First-principles data

## Au1 Ni2 Sn2 in Pmma
PET-OMat-S (machine-learned potential) results
shear modulus (Hill average): 42.64 GPa
Young's modulus (Hill average): 114.2 GPa
Poisson's ratio (Hill average): 0.339
longitudinal speed of sound in a polycrystal: 4.033 km/s
transverse speed of sound in a polycrystal: 1.993 km/s
elastic Debye temperature: 258.7 K

## Au1 Cu1 Pt1 Sc1 in Pmmm
PBEsol results
remark: without LO-TO splitting
highest zone-center phonon frequency: 232 cm-1

## W3MoN4 in Fmm2
BLYP results
density of states within about 0.4 eV of the Fermi level: 0.527 states/eV per atom

## Au1 In1 S2 in P42/m
TASK results
remark: doubtful
hole mass (harmonic mean over directions): 1.501 m_e

## Al2 Ga1 N5 Sc2 in I-4m2
v2-sregTM results
remark: doubtful
hole mass (harmonic mean over directions): 0.948 m_e

## Au3 Ga3 S3 Se1 Te2 in Cm
LDA results
remark: doubtful: it includes the strain energy of another functional's geometry
formation energy: -0.16 eV/atom

## Fe2 Sn4 Zn1 in R-3m
PBEsol results
remark: not the ground state; without LO-TO splitting
highest zone-center phonon frequency: 230 cm-1

## Ag2CuPO4 in P1
PBEsol results
volume: 12.5 Å³/atom

## Ni3 V2 in Cmcm
PET-OMat-S (machine-learned potential) results
volume: 11.7 Å³/atom

## Co3 Ir1 Zr2 in R-3m
AM05 results
remark: doubtful: it includes the strain energy of another functional's geometry
formation energy: -0.49 eV/atom

## NbMo2Te6 in C2/m
MS-PBEl results
density of states within about 0.2 eV of the Fermi level: 0.307 states/eV per atom

## NiPbBr6 in R-3
PBEsol results
elastic constant C44: 14.74 GPa
Poisson's ratio (Hill average): 0.343
longitudinal speed of sound in a polycrystal: 2.779 km/s
transverse speed of sound in a polycrystal: 1.359 km/s
elastic Debye temperature: 151.2 K

## As4 N6 O1 in Pnnm
r2SCAN+D4 results
remark: without LO-TO splitting
highest zone-center phonon frequency: 1084 cm-1

## Cu3 Ir1 Pt2 in Pmmm
PBEsol results
density of states within about 0.2 eV of the Fermi level: 0.748 states/eV per atom
shear modulus (Hill average): 73.92 GPa
Young's modulus (Hill average): 200.9 GPa
Poisson's ratio (Hill average): 0.359
longitudinal speed of sound in a polycrystal: 4.551 km/s
transverse speed of sound in a polycrystal: 2.136 km/s

## Cd2 Mg1 Y2 Zn2 in P-1, P-1 atomic arrangement with 29% mixed pairs
PBEsol results
formation energy: -0.30 eV/atom

## Al1 Cu2 Se4 Tl1 in Aem2
MACE-MPA-0 (machine-learned potential) results
bulk modulus: 48 GPa